We ran RPBE on the Pb₃Bi₂₄ThTe₁₂Se₁₂S₄ (001) surface [Cm] and found that its non-dissociative H₂O adsorption energy with the RPBE functional is -0.24 eV. We ran RPBE on the CoNiPt₂ (102) surface [P4/mmm] and found that its non-dissociative H₂O adsorption energy with the RPBE functional is -0.15 eV.